Within r²SCAN, monoclinic VGa (space group #11) is found to have a Fermi-level DOS projected onto V 3d orbitals (per eV per V atom) of 0.18, a Fermi-level DOS projected onto Ga 4s orbitals (per eV per Ga atom) of 0.019 and a Fermi-level DOS projected onto Ga 4p orbitals (per eV per Ga atom) of 0.058.

tetragonal Y2Co14B (space group #136) was studied in r²SCAN, where its Fermi-level DOS projected onto Y 4d orbitals (per eV per Y atom) equals 0.44, its Fermi-level DOS projected onto Co 3d orbitals (per eV per Co atom) equals 0.83 and its Fermi-level DOS projected onto B 2p orbitals (per eV per B atom) equals 0.26.

Within r²SCAN, tetragonal ScWIr6 (space group #123) is found to have a Fermi-level DOS projected onto Sc 3d orbitals (per eV per Sc atom) of 0.14, a Fermi-level DOS projected onto W 5d orbitals (per eV per W atom) of 0.24 and a Fermi-level DOS projected onto Ir 5d orbitals (per eV per Ir atom) of 0.45.

LaAgZn2 (space group Fm-3m) was studied in r²SCAN, where its Fermi-level DOS projected onto La 5d orbitals (per eV per La atom) equals 0.80, its Fermi-level DOS projected onto La 4f orbitals (per eV per La atom) equals 0.085, its Fermi-level DOS projected onto Ag 4d orbitals (per eV per Ag atom) equals 0.054 and its Fermi-level DOS projected onto Zn 3d orbitals (per eV per Zn atom) equals 0.006.

orthorhombic Ti2Ir (space group #63) was studied in r²SCAN, where its Fermi-level DOS projected onto Ti 3d orbitals (per eV per Ti atom) equals 0.70 and its Fermi-level DOS projected onto Ir 5d orbitals (per eV per Ir atom) equals 0.16.

orthorhombic CaMgAl (space group #74) was studied in r²SCAN, where its Fermi-level DOS projected onto Ca 3d orbitals (per eV per Ca atom) equals 0.61 and its Fermi-level DOS projected onto Al 3p orbitals (per eV per Al atom) equals 0.55.

Within r²SCAN, PdCu6Au (space group P-6m2) is found to have a Fermi-level DOS projected onto Pd 4d orbitals (per eV per Pd atom) of 0.18, a Fermi-level DOS projected onto Cu 3d orbitals (per eV per Cu atom) of 0.092 and a Fermi-level DOS projected onto Au 5d orbitals (per eV per Au atom) of 0.059.

Within r²SCAN, hexagonal V4Al23 (space group #194) is found to have a Fermi-level DOS projected onto V 3d orbitals (per eV per V atom) of 1.06 and a Fermi-level DOS projected onto Al 3p orbitals (per eV per Al atom) of 0.20.

Within r²SCAN, Sc8Ag2Al (space group C2/m) is found to have a Fermi-level DOS projected onto Sc 3d orbitals (per eV per Sc atom) of 1.33, a Fermi-level DOS projected onto Ag 4d orbitals (per eV per Ag atom) of 0.11 and a Fermi-level DOS projected onto Al 3p orbitals (per eV per Al atom) of 0.45.

cubic Ta2MoRh (space group #225) was studied in r²SCAN, where its Fermi-level DOS projected onto Ta 5d orbitals (per eV per Ta atom) equals 0.79, its Fermi-level DOS projected onto Mo 4d orbitals (per eV per Mo atom) equals 0.40 and its Fermi-level DOS projected onto Rh 4d orbitals (per eV per Rh atom) equals 0.88.

tetragonal Ni3Pt12Al (space group #123) was studied in r²SCAN, where its Fermi-level DOS projected onto Ni 3d orbitals (per eV per Ni atom) equals 2.00, its Fermi-level DOS projected onto Pt 5d orbitals (per eV per Pt atom) equals 1.02 and its Fermi-level DOS projected onto Al 3p orbitals (per eV per Al atom) equals 0.14.

tetragonal LaMg2PtGe (space group #107) was studied in r²SCAN, where its Fermi-level DOS projected onto La 5d orbitals (per eV per La atom) equals 0.56, its Fermi-level DOS projected onto La 4f orbitals (per eV per La atom) equals 0.068, its Fermi-level DOS projected onto Pt 5d orbitals (per eV per Pt atom) equals 0.15, its Fermi-level DOS projected onto Ge 4s orbitals (per eV per Ge atom) equals 0.024 and its Fermi-level DOS projected onto Ge 4p orbitals (per eV per Ge atom) equals 0.33.

Within r²SCAN, monoclinic Nb6Ru2Al (space group #12) is found to have a Fermi-level DOS projected onto Nb 4d orbitals (per eV per Nb atom) of 0.54, a Fermi-level DOS projected onto Ru 4d orbitals (per eV per Ru atom) of 0.38 and a Fermi-level DOS projected onto Al 3p orbitals (per eV per Al atom) of 0.22.

Within r²SCAN, PdPtZn (space group Cm) is found to have a Fermi-level DOS projected onto Pd 4d orbitals (per eV per Pd atom) of 0.37, a Fermi-level DOS projected onto Pt 5d orbitals (per eV per Pt atom) of 0.46 and a Fermi-level DOS projected onto Zn 3d orbitals (per eV per Zn atom) of 0.008.

monoclinic CaNiRhO4 (space group #15) was studied in r2SCAN+U, where its Fermi-level DOS projected onto Ca 3d orbitals (per eV per Ca atom) equals 0.019, its Fermi-level DOS projected onto Ni 3d orbitals (per eV per Ni atom) equals 0.062, its Fermi-level DOS projected onto Rh 4d orbitals (per eV per Rh atom) equals 0.45 and its Fermi-level DOS projected onto O 2p orbitals (per eV per O atom) equals 0.10.

orthorhombic Y2PtIn3 (space group #25) was studied in r²SCAN, where its Fermi-level DOS projected onto Y 4d orbitals (per eV per Y atom) equals 0.78, its Fermi-level DOS projected onto Pt 5d orbitals (per eV per Pt atom) equals 0.24, its Fermi-level DOS projected onto In 5s orbitals (per eV per In atom) equals 0.034 and its Fermi-level DOS projected onto In 5p orbitals (per eV per In atom) equals 0.29.

Within r²SCAN, NiRhB (space group C2/m) is found to have a Fermi-level DOS projected onto Ni 3d orbitals (per eV per Ni atom) of 0.70, a Fermi-level DOS projected onto Rh 4d orbitals (per eV per Rh atom) of 0.78 and a Fermi-level DOS projected onto B 2p orbitals (per eV per B atom) of 0.14.

Pd2AuZn5 (space group I4/mmm) was studied in r²SCAN, where its Fermi-level DOS projected onto Pd 4d orbitals (per eV per Pd atom) equals 0.24, its Fermi-level DOS projected onto Au 5d orbitals (per eV per Au atom) equals 0.056 and its Fermi-level DOS projected onto Zn 3d orbitals (per eV per Zn atom) equals 0.006.

Within r²SCAN, hexagonal Ti6Ge2Si (space group #189) is found to have a Fermi-level DOS projected onto Ti 3d orbitals (per eV per Ti atom) of 0.64, a Fermi-level DOS projected onto Ge 4s orbitals (per eV per Ge atom) of 0.002, a Fermi-level DOS projected onto Ge 4p orbitals (per eV per Ge atom) of 0.092 and a Fermi-level DOS projected onto Si 3p orbitals (per eV per Si atom) of 0.024.

Within r²SCAN, cubic Ni4PtIn (space group #216) is found to have a Fermi-level DOS projected onto Ni 3d orbitals (per eV per Ni atom) of 0.88, a Fermi-level DOS projected onto Pt 5d orbitals (per eV per Pt atom) of 0.46, a Fermi-level DOS projected onto In 5s orbitals (per eV per In atom) of 0.070 and a Fermi-level DOS projected onto In 5p orbitals (per eV per In atom) of 0.19.

Within r2SCAN+U, MnNpO4 (space group Cmmm) is found to have a Fermi-level DOS projected onto Mn 3d orbitals (per eV per Mn atom) of 0.31, a Fermi-level DOS projected onto Np 6d orbitals (per eV per Np atom) of 0.017, a Fermi-level DOS projected onto Np 5f orbitals (per eV per Np atom) of 0.35 and a Fermi-level DOS projected onto O 2p orbitals (per eV per O atom) of 0.053.

VMn5Al4 (space group P4/mmm) was studied in r²SCAN, where its Fermi-level DOS projected onto V 3d orbitals (per eV per V atom) equals 0.34, its Fermi-level DOS projected onto Mn 3d orbitals (per eV per Mn atom) equals 0.57 and its Fermi-level DOS projected onto Al 3p orbitals (per eV per Al atom) equals 0.19.

tetragonal BaMg2PdAl (space group #123) was studied in r²SCAN, where its Fermi-level DOS projected onto Ba 5d orbitals (per eV per Ba atom) equals 0.46, its Fermi-level DOS projected onto Pd 4d orbitals (per eV per Pd atom) equals 0.12 and its Fermi-level DOS projected onto Al 3p orbitals (per eV per Al atom) equals 0.40.

Within r²SCAN, monoclinic Ca8Pt2Si (space group #8) is found to have a Fermi-level DOS projected onto Ca 3d orbitals (per eV per Ca atom) of 0.37, a Fermi-level DOS projected onto Pt 5d orbitals (per eV per Pt atom) of 0.058 and a Fermi-level DOS projected onto Si 3p orbitals (per eV per Si atom) of 0.41.